Simulation summary

We ran DFT-HSE06 on tetragonal LuRbF4 (space group P4/mmm, no. 123) and found that its net magnetic moment μ is 0.00 μ_B/atom.

When tetragonal LuCs3Cl6 (space group I4/m, no. 87) is calculated with DFT-r2SCAN, the net magnetic moment μ is 0.00 μ_B/atom.

When orthorhombic MnCs2O3 (space group Cmcm, no. 63) is calculated with r2SCAN+U (remark: the magnetic order is undecided), the net magnetic moment μ is 0.50 μ_B/atom.

When DyCuSb2 (space group P4/nmm) is calculated with DFT-r2SCAN, the ΔEf is -0.69 eV atom⁻¹.